Crystal, Space group, Method, Magnetic moment [μB/atom]
hexagonal LaPd3Ga2, #183, r2SCAN meta-GGA, 0.00
orthorhombic Na2Li2Cu2Se3, #71, HSE06 hybrid DFT, 0.00
hexagonal RhSb, #194, r2SCAN meta-GGA, 0.00
monoclinic CaY2C6, #12, DFT (PBEsol), 0.00
tetragonal NaPd3TeCl, #139, r2SCAN+rVV10, 0.00
trigonal NaZrMnH6, #156, r2SCAN meta-GGA, 0.00
monoclinic KTeO2F, #8, r2SCAN meta-GGA, 0.00
gamma-TiCu, -, DFT (PBEsol), 0.00